Simulation summary

Crystal & Case & Theory & Remark & Total spin magnetization in charge state -1 [μB] & Closest-neighbor bond length of the C atom, to Si, charge state -1 [angstrom] & IAO atomic charge of C for the defect in charge state -1 [e] \\
\hline
•C≡Si3 defect near the SiO$_{2}$/4H-SiC(11$\bar{2}$0) interface & 0.9 Å deep in the 4H-SiC, measured from interface 1 & DFT-HSE06 & one site in one model & 0.00 & 1.764 & -1.22 \\